1. La2ScPt4Zn3 (space group P-4m2): r2SCAN meta-GGA colour CIELAB (L*) 76, colour CIELAB (a*) -2, colour CIELAB (b*) 10, colour CIELAB (C*) 10
2. Sr₃LaCu₂O₈ (strontium lanthanum copper oxide) (space group Amm2, No. 38): r2SCAN meta-GGA nearest neighbours (Cu–O) 1.92 Å, nearest neighbours (La–O) 2.40 Å, nearest neighbours (Sr–O) 2.46 Å
3. Fe4Pt (space group I4/m): r2SCAN meta-GGA shear modulus 85.6 GPa, Young's modulus 224 GPa, Poisson ratio 0.31, density 11 g/cm³, hydrostatic bulk modulus 197 GPa, universal anisotropy index 1.1
4. K₃InF₇ (potassium indium fluoride) (space group Cm, No. 8): r2SCAN meta-GGA magnetisation 0.062 T
5. CsCuS4 (space group P212121): r²SCAN+rVV10 nearest neighbours (S–S) 2.05 Å, nearest neighbours (Cu–S) 2.27 Å, nearest neighbours (Cs–S) 3.46 Å
6. C₁₃H₁₃F₃O₃S (space group Cc, No. 9): r²SCAN+rVV10 distance to the next valence band 0.00 eV
7. RbAuF₆ (rubidium gold fluoride) (space group R3̄m, No. 166): r2SCAN meta-GGA hole mass (in the ab plane) 4.5 m_e, hole mass (along c) 10 m_e
8. CaMnRuAs2 (space group I-4m2): r2SCAN meta-GGA mean Bader basin volume (Ca) 14.1 Å³, mean Bader basin volume (Mn) 12.0 Å³, mean Bader basin volume (Ru) 19.4 Å³, mean Bader basin volume (As) 23.7 Å³